Calculated properties

formula; system; theory; remark; Ir-C separation at the saddle point for the dissociating bond [angstrom]; transition-state imaginary-mode wavenumber with immobile slab atoms, sign dropped [cm^-1]; transition-state net Bader charge of the adsorbate [e]; E_ZPE(TS) − E_ZPE(IS) [eV]
reaction Ir(Cp)* → Ir* + (Cp)* on Ir(111) precovered with 5.8 O per nm²; simulation cell of 1.03 nm² in the surface plane; rev-vdW-DF2; DFT didn't follow the whole path; 3.11; 34; -0.03; -0.02
Ir(C2H5)(CO)3* → Ir(CO)3* + C2H5* on Al/Ir-terminated IrAl(110); -; rev-vdW-DF2; -; 2.52; 129; -1.08; -0.10